| Compound | Space group | Case | Theory | Remark | Result | expt. |
|---|---|---|---|---|---|---|
| AsClV | Amm2 | - | vdW-DF | - | D(E) averaged from about 0.4 eV below to about 0.4 eV above EF 0.661 states/eV per atom; largest on-site spin moment 1.728 μB | - |
| lonsdaleite (C) | P63/mmc | +0.8% biaxial strain in the (0001) plane | non-SCC DFTB (tight binding) | - | harmonic mean of the directional hole effective masses 0.587 mₑ; strain energy Es 3.103 meV/atom; direction-averaged in-plane stress σip (positive for tension) 10.69 GPa | unstrained C (diamond, Fd-3m): hole mass 0.75 m_e (Hall effective mass) |
| tantalum chromium carbide (TaCr₄C₅) | R3̄m | ferromagnetic | DFT-PBEsol | doubtful | D(E) averaged from about 0.2 eV below to about 0.2 eV above EF 0.681 states/eV per atom; spin polarisation near the Fermi level 36.06 % | - |
| chromium cobalt boride (CrCoB₂) | Amm2 | - | DFT-PBE | - | mass density 6.763 g/cm³; avg. NN distance rNN 1.973 Å; a-axis lattice constant 2.931 Å; b 2.942 Å; c lattice constant 7.547 Å; average nearest-neighbor distance at the 7-coordinate Cr site 2.162 Å | - |
| pyrargyrite Ag₃S₃Sb | - | (0001) biaxial strain, ε = -1.6% | DFT-PBEsol | - | harmonic mean of the directional hole effective masses 0.431 mₑ; strain energy Es 0.846 meV/atom; direction-averaged in-plane stress σip (positive for tension) -0.400 GPa | - |
| tantalum vanadium nitride (Ta₅VN₆) | Cm | - | DFT-r2SCAN | - | computed band gap Eg 0.00 eV | - |
| cadmium mercury zinc telluride (Cd₂Hg₂ZnTe₅) | R3m | - | DFT-PBEsol | - | cell volume per atom 33.1 Å³ per atom | - |
| indium gallium nitride (In₃GaN₄) | C2/m | (001) biaxial strain, ε = +1.6% | GFN1-xTB (tight binding) | - | strain energy Es 4.943 meV/atom; direction-averaged in-plane stress σip (positive for tension) 3.580 GPa | - |
| γ′-Fe₃NPd | - | (001) biaxial strain, ε = -2.4% | MACE-MPA-0 (machine-learned potential) | - | cell volume per atom 11.0 Å³ per atom | - |
| Co2AlBi | P21 | +1% uniaxial strain along [010] | PET-MAD-S 1.6 (machine-learned potential) | - | cell volume per atom 14.8 Å³ per atom | - |
| SrAl₄ intermetallic | I4/mmm | - | AM05 | - | cell volume per atom 21.7 Å³ per atom | - |
| Zn2PdAl | F-43m | - | DFT-PBEsol | without LO-TO splitting | ω_max(Γ) 250 1/cm | - |
| LaLuCu2O4 | C2/m | - | DFT-PBE | - | enthalpy of formation -2.39 eV/atom | - |
| TaCu intermetallic | R3̄m | (0001) biaxial strain, ε = +2.25% | DFT-PBEsol | - | out-of-plane strain normal to (0001) -1.501 % | - |
| PbSiC2 | P3m1 | on the lattice of SnSiC2 | DFT-PBE | doubtful | average ε∞ 9.382; long-wavelength index of refraction (isotropic average) 3.063 | - |
| hafnium tungsten zirconium silicide (HfWZr₂Si₄) | Pm | - | PET-OMAD-S (machine-learned potential) | - | cell volume per atom 16.2 Å³ per atom | - |